crystal & system & theory & remark & result \\
\hline
clean Cu(111) & reaction RuCpEt(CO)2 → Ru(C5H5)Et(CO)* + CO* (RuCpEt(CO)2 = dicarbonyl(cyclopentadienyl)(ethyl)ruthenium), A = 0.88 nm² per cell & RPBE//r2SCAN+rVV10 & r2SCAN+rVV10 missed its lab check on barriers & reaction barrier from the adsorbed state 1.47 eV; transition-state energy relative to the separated reactants 1.94 eV \\
surface reaction BHN(C(CH3)(NCH(CH3)2))(CH(CH3)2)(ads) → iPr-amd(ads) + BH(ads) on Co(0001) & iPr-amd: N,N'-diisopropylacetamidinate & harmonic transition-state theory on r2SCAN+rVV10//rev-vdW-DF2 & the same calculation in rev-vdW-DF2 missed its lab check on barriers; its magnetic state may differ from rev-vdW-DF2's & log10 of the rate constant of the forward reaction in s⁻¹ at 200 °C 0.8; log10 of the rate constant of the forward reaction in s⁻¹ at 300 °C 2.9; log10 of the rate constant of the forward reaction in s⁻¹ at 400 °C 4.4 \\
alpha-GaN & boron in an interstitial position, ground-state configuration along the migration path & r2SCAN & a rival form or path lies close; not checked against measurements & ΔV_rel (q = +1, EF = EV) 14.2 Å3; ΔV_rel (q = +1, EF = EC) 19.9 Å3 \\
amorphous Si4O5N2 & one CO2 molecule, at one cell's lowest site, centred 2.55 Å from the nearest atom of the undisturbed glass, closest contact C to O 2.62 Å & rev-vdW-DF2 on r2SCAN+rVV10 geometries & not checked against measurements; a learned potential made the glass; for the intact gas, which may also react with the glass & dissolution energy (referenced to the free gas, negative if favorable) -0.23 eV \\
amorphous SiO2 with 4.1 OH per nm² & reaction O-H* + O-Ru(EtCp)* → (O)2Ru* + EtCpH (later ligand exchange; following O-H* + Ru(EtCp)(dmpd) → O-Ru(EtCp)* + Hdmpd; the grafted Ru is bonded to one O and one OH of the surface; dmpd = 2,4-dimethylpentadienyl), 1.45 nm² cell & r2SCAN+rVV10 & this method missed its lab check on barriers; a spin crossing wasn't calculated; may be largely strain; one patch of a glass that a learned potential made & activation energy barrier (Ea) 0.89 eV; activation energy of the reverse reaction starting from the adsorbed products 0.26 eV; ΔE‡_overall, largest rise from any state to a subsequent one, desorption step included 4.02 eV \\
dissociation of adsorbed CH3C(O)O into adsorbed CH2C(O)O and H on O-precovered Ir(111) (9.7 O atoms per nm²) & in-plane cell area 1.03 nm² & RPBE//rev-vdW-DF2 & not checked against measurements; the layer rearranges into a higher form than its reference, and a lower one may exist; the search may have missed a lower arrangement of the layer & reaction energy E_rxn, non-interacting separate adsorbates 1.78 eV \\
[MnO4]²⁻ in aqueous solution & tetrahedral, doublet & B3LYP-D4/C-PCM with no outer waters & - & bond distance between manganese and the oxo oxygen 1.642 Å \\
an O vacancy near the interface of Al2O3 on Al0.25Ga0.75N(0001) & 1.1 Å into the amorphous Al2O3 from interface 2, the N face, (000-1), of Al0.25Ga0.75N against Al2O3, at a site bonded to 3 Al & HISS & one site in one model; a metastable level in HSE06; the defect moves or rebonds away from this site; the same calculation in HSE06 missed its lab check & (+1/0) charge transition level above the VBM of Al0.25Ga0.75N 1.94 eV \\
an isolated pair of neutral Fe and Ru atoms & lowest electronic state found, head-on collision, by centre-of-mass energy & scalar-relativistic Hartree-Fock & not checked against measurements & minimum interatomic separation R_min in a collision at 3000 eV 0.4216 Å \\
Si (001) (2×1 phase, H-capped elsewhere) & band of the rock of SiH2 bonded to C and Cl (mixed with the antisymmetric Si-C stretch of C bonded to four Si; skeletal bend at Si bonded to C, Cl and two Si; one mode per cell) at the reacting site after the step SiH2Cl2(g) → SiH2Cl* + Cl* (at the two atoms of one dimer (bare Si and bare C)), in-plane cell area of 2.4 nm² & PBEsol & not checked against measurements; the product may have lower forms; rough, from few k-points & integrated IR absorption intensity per cell, summed over both in-plane polarisations 710 km/mol \\
gas-phase reaction Ge(OiPr)2 → GeH(OiPr) + Me2CO & - & ωB97M(2)//PBE0-D3(BJ) & not checked against measurements; the saddle lies below the separated products & single-step barrier height in enthalpy at 298 K 135.5 kJ/mol \\
an extra F atom in amorphous Ti35Si22N43 & in one cell, at the highest saddle of the easiest endless path, with nearby atoms Si 1.76, Ti 1.98, N 2.30 Å away, without zero-point energy & PBEsol on rescaled r2SCAN geometries & not checked against measurements; the glass itself settled at a site, which makes this unsure; for H in metallic glasses such barriers are mostly above the measured ones; a learned potential made the glass & diffusivity activation energy (Ea) 2.21 eV \\